DFT results

r²SCAN predicts that MnNd₂O₄ [I4/mmm, #139] has a magnetic moment of 1.6 Bohr magnetons per atom.

r²SCAN predicts that Cr₂YSi₂ [I4/mmm, #139] (under biaxial strain of -1% in the (001) plane) has a magnetic moment of 0.0 Bohr magnetons per atom.

AM05 predicts that Ni₆FeHf [P4/mmm, #123] (-1% [001] uniaxial strain) has a magnetic moment of 0.6 Bohr magnetons per atom.

PBEsol+U predicts that MnCdTe₂ [R3m, #160] (remark: not the ground state) has a magnetic moment of 1.2 Bohr magnetons per atom.

GGA-PBEsol gives NaSr2Fe2N3 [C2/c] (-3% uniaxial strain along [100]) a magnetic moment of 0.0 Bohr magnetons per atom.

HISS predicts that CoNb [R3̄m, #166] has a magnetic moment of 0.9 Bohr magnetons per atom.

HSE predicts that CuCoRhW [F4̄3m, #216] (using the NbRhCoCu cell parameters) has a magnetic moment of 0.3 Bohr magnetons per atom.

vdW-DF2 gives Pt₃CoFe₂ [Cmmm, #65] a magnetic moment of 1.4 Bohr magnetons per atom.